Calculated properties

Formula; Space group; Case; Functional; Remark; Result
3C-SiC (F-43m) with In on 1.56% of the C sites (7.6×10²⁰ cm⁻³); -; periodic array of neutral dopants, at the undoped r2SCAN lattice, no spin-orbit coupling; LAK on r2SCAN geometries; "not checked against measurements; one dopant per cell can't show mixed charge states"; number of free carriers per dopant atom in the host bands 0.00
zirconium nitride; Fm3̄m; Al interstitial migration; DFT (r2SCAN); not checked against measurements; "activation energy for migration in three dimensions 2.16 eV; dissolution energy of Al at the rate-limiting saddle point (reference: bulk aluminum) 10.41 eV"
fcc Cu(110) with one adsorbed Cu atom per cell; -; simulation cell covering 108 Å² of surface; DFT (r2SCAN); -; d_avg of Cu–Cu bonds between added and substrate atoms 2.43 Å
a-InGaZnO₄ at a low density of 5.53 g/cm³; -; "O atom (bonded to 1 In, 1 Ga and 1 Zn; to 1 In, 1 Ga and 2 Zn without the defect; 1.59 Å from the defect) at interstitial H (charge -1; as a hydroxyl; nearest metals Zn at 2.4 Å, Zn at 2.5 Å, Zn at 2.7 Å, In at 3.2 Å and Ga at 3.3 Å)"; DFT (r2SCAN); "not checked against measurements; a learned potential made the glass; it may ionize in a larger cell; metals trap two of the electrons, and in HSE06 such forms are almost never as stable as charge +1; includes a lasting rearrangement of the glass; without the cell's charged background, about 0.2 eV higher per unit of positive charge; with the core hole its sign may differ"; "initial-state oxygen 1s core-electron binding energy minus its mean value in the film without defects -0.17 eV; initial-state oxygen 1s core-electron binding energy minus that of the same atom without the defect -0.57 eV"
Si₂ adsorbed on Ru/Si-terminated CsCl-type RuSi(110); -; -; rev-vdW-DF2; this method missed its lab check; formation energy ΔEf with respect to gaseous SiH₄ and H₂ -0.48 eV
single W atom on freestanding monolayer 1H-MoTe₂ with an O_Te substitutional defect in the upper face; -; -; r2SCAN+rVV10; this method missed its lab check; "binding energy at the most stable site, relative to the free atom (positive = bound) 5.73 eV; lowest-energy-site energy with respect to bulk tungsten 2.63 eV; relative energy of the deepest site (zero: adatom on pristine sheet) -4.08 eV"
clean InN(10-10); -; reaction Ga (adatom) + In (top layer) → Ga (top layer) + In (adatom) (incorporation of an adatom), 1.61 nm² cell; r2SCAN+rVV10; -; "average bond length between the Ga adatom and the host atoms 2.86 Å; ⟨r⟩ of the Ga–host bonds with Ga embedded in the topmost layer 1.89 Å"
the gas-phase dissociative electron attachment e⁻ + AsO2H → AsO2⁻ + H; -; -; CCSD(T)//ωB97X-D3(BJ); not checked against measurements; thermochemical threshold at 0 K -1.01 eV
a-In-Ga-O (cation ratio In:Ga = 1:2); -; "In atom (neighbours O at 2.11, 2.15, 2.15 and 2.24 Å; nearest metal Ga at 3.08 Å; 2.11 Å from the defect) with the most spin in its sphere at an O vacancy (charge +1; the missing O was bonded to 1 In and 3 Ga; nearest metals Ga at 2.1 Å, In at 2.1 Å, Ga at 2.2 Å, Ga at 2.4 Å and Ga at 3.2 Å)"; LAK on r2SCAN geometries; "not checked against measurements; a learned potential made the glass; it may ionize in a larger cell; the isotropic part lacks core polarization; this form is never the stable one in HSE06"; "isotropic hyperfine constant A_iso of ¹¹⁵In 4230 MHz; smallest-magnitude principal value of the ¹¹⁵In hyperfine tensor 4152 MHz; ¹¹⁵In A-tensor principal value (middle by absolute value) 4155 MHz; ¹¹⁵In hyperfine interaction along the principal axis of strongest coupling 4384 MHz"
P substituting for Al at the Σ9 (221)[1-10] symmetric tilt grain boundary in CsCl-type RuAl; -; substituting on the most compressed Al site, one solute atom per 0.80 nm²; DFT (r2SCAN); not checked against measurements; bulk-to-segregation-site energy difference for the solute, substitutional in bulk RuAl as reference (negative = exothermic segregation) -0.63 eV
gas-phase ion-pair formation e⁻ + ZrCpCl → ZrCl⁺ + Cp⁻ + e⁻; -; -; r2SCAN-D4//ωB97X-D3(BJ); not checked against measurements; thermochemical threshold at 0 K 9.73 eV
molybdenum phosphide; P6̄m2; free-standing (0001) nanofilm (thickness 1.75 nm), 11 atomic planes, Mo termination on each side, ordered N adsorption on the top surface at 5.5 atoms nm⁻², [112̄0] transport at 300 K; DFT (r2SCAN); not checked against measurements; "ballistic-limit G/W (chemical potential shift Δμ = -0.2 eV) 9.94 G₀/nm; ballistic-limit G/W (chemical potential shift Δμ = -0.1 eV) 10.0 G₀/nm; ballistic-limit G/W (chemical potential shift Δμ = +0.1 eV) 9.68 G₀/nm; ballistic-limit G/W (chemical potential shift Δμ = +0.2 eV) 9.41 G₀/nm"
a free-standing (001) film of 6 cation layers cut from monoclinic (P21/c) HfO2; -; with 1 × (O replaced by NH) on each face per 26 Å² cell; HSE06 on r2SCAN+rVV10 geometries; "not checked against measurements; sensitive to the arrangement of H; the k-mesh can miss a band edge"; "ionisation potential averaged over the two faces 6.14 eV; depth of the conduction band minimum below the vacuum level, averaged over both faces 1.91 eV; computed band gap (counting any surface states) 4.23 eV"
amorphous multicomponent oxide with In, Ga and Zn cations in a mole ratio of 4:2:3; -; In atom (bonded to 4 O at 2.03 to 2.12 Å), quenched sample no. 3, free of defects; DFT (r2SCAN); "such values missed their lab check, which had only other elements; a learned potential made the glass"; "¹¹⁵In nuclear quadrupole coupling constant (C_Q) 335 MHz; asymmetry parameter η of the electric field gradient tensor 0.35"
CoAl on Al/Co-terminated CoAl(110) (thermal ALD, dosing order: Co(Me-amd)2, AlH(CH₃)₂); -; doses: 10 Pa for 2 s then 100 Pa for 10 s, with 5 s purges, Me-amd: N,N'-dimethylacetamidinate; a mean-field microkinetic model on optB88-vdW//rev-vdW-DF2 (worse than guessing on published processes); "this model missed its lab check; the model has no sink for the precursor's carbon, so any that stays limits growth; the cycles deposit an excess of the co-reactant's metal, with solid C favoured; the co-reactant alone keeps depositing its own metal"; "net growth per cycle (GPC) of Al at 300 °C 110 atoms/nm²; net growth per cycle (GPC) of Co at 300 °C 0.00 atoms/nm²; net growth per cycle (GPC) of Al at 400 °C 5500 atoms/nm²; net growth per cycle (GPC) of Co at 400 °C 0.00 atoms/nm²"
stack of two identically oriented ZrSe₂ monolayers arranged as AbC AbC; -; site letters run upward through the stack, cations lowercase and anions uppercase; HSE06 on r2SCAN+rVV10 geometries; not checked against measurements; computed band gap 1.11 eV
wurtzite aluminum nitride; P6₃mc; Ru atom occupying an Al lattice site, N↑ − N↓ equivalent to 0 μB at q = +1 and 1 μB at q = 0; DFT (r2SCAN); this method missed its lab check; "transition level ε(1+/0) measured from the VBM 2.31 eV; donor ionization energy (1+/0) 2.60 eV"
amorphous multicomponent oxide with In, Ga and Zn cations in a mole ratio of 1:1:2; -; "O atom (neighbours Ga at 1.88 Å (which has 4 O), Zn at 1.88 Å (3 O), Zn at 2.02 Å (4 O); 3.17 Å from the defect) at an O vacancy (charge +1; the missing O was bonded to 3 In and 1 Zn; nearest metals In at 2.0 Å, Zn at 2.0 Å, In at 2.4 Å, In at 2.8 Å and Zn at 3.7 Å)"; DFT (r2SCAN); "a learned potential made the glass; this form is never the stable one in HSE06"; "spin-up minus spin-down s-electron count in the atomic PAW sphere 0.006 electrons; atomic p spin population (PAW sphere) 0.051 electrons"
amorphous Y2O3 on amorphous SiO2; -; "O atom (bonded to 2 Si at 1.63 to 1.71 Å and 1 Y at 2.41 Å; 1.2 Å into the amorphous SiO2 from the interface) in a stack"; hybrid DFT (HSE06); one small model of the interface; ground-state O partial charge from intrinsic atomic orbitals -0.88 e
Cu_Si in CoSi(100) (Co/Si-terminated, site depth 0.6 Å); -; -; r2SCAN+rVV10 on rescaled rev-vdW-DF2 geometries; "the same calculation in rev-vdW-DF2 missed its lab check on pure metals; the slab may have a lower magnetic state"; seg. energy (ref. like site at depth 4.4 Å, negative favors this site) -0.02 eV
sinoite (disilicon dinitride oxide); -; defect pair of a N-on-O antisite and an O vacancy, charge state +1; DFT (r2SCAN); -; "atoms-in-molecules (AIM) charge of one nitrogen atom 1.7 Å from the defect's center -2.22 e; Si Bader charge averaged over 2 atoms located 2.0 Å from the center of the defect 3.08 e; N Bader charge averaged over 2 atoms located 2.2 Å from the center of the defect -2.29 e; N Bader charge averaged over 2 atoms located 2.7 Å from the center of the defect -2.31 e; Si Bader charge averaged over 2 atoms located 2.7 Å from the center of the defect 2.95 e; N Bader charge averaged over 2 atoms located 3.4 Å from the center of the defect -2.29 e"
hydroxylated monoclinic ZrO2(-111), with 4.5 bridging OH per nm²; -; "reaction C6H6N* + H2 → aniline + H* at a full inhibitor layer of aniline (bound by aniline + OH* → C6H6N* + H2O; 2.3 per nm²), 1.33 nm² cell"; optB88-vdW//r2SCAN+rVV10; r2SCAN+rVV10 missed its lab check on layers' densities and losses; "Ea from the adsorbed state 0.94 eV; ΔETS (vs. separated reactants) 0.83 eV; energy of the adsorbed products relative to the separated reactants 0.58 eV; net reaction energy with reactants and products at infinite separation 1.87 eV; energy of desorption of the volatile product 1.29 eV"
HfO₂(100) thin-film capacitor (tetragonal P42/nmc phase, W(110) electrodes, short-circuited); -; 8 cation planes thick, clamped to the polar phase's lattice, pseudocubic indices, fourfold axis in the plane along the polar phase's long axis, bcc W strained to fit the film, abrupt single-domain model; RPBE on r2SCAN+rVV10 geometries; not checked against measurements; magnitude of the film's internal electric field along the surface normal 0.1 MV/cm
beta-gallium oxide; -; defect pair of a N atom occupying an O lattice site and a Si atom occupying a Ga lattice site, most favourable atomic arrangement for each defect charge; hybrid DFT (HSE06); not checked against measurements; "change in defect formation energy at -1.5% volumetric strain under hydrostatic deformation, charge state 0 -56 meV; change in defect formation energy at +1.5% volumetric strain under hydrostatic deformation, charge state 0 54 meV; change in defect formation energy at -2% biaxial strain in the (001) plane for charge state 0 -63 meV; change in defect formation energy at +2% biaxial strain in the (001) plane for charge state 0 68 meV; ΔE^f (q = 0, σ ∥ [100], ε = -1%) 22 meV; ΔE^f (q = 0, σ ∥ [100], ε = +1%) -23 meV"